Simulation summary

PBE run on AlGa5N6 (space group #146) finished: formation energy per atom = -0.61 eV atom⁻¹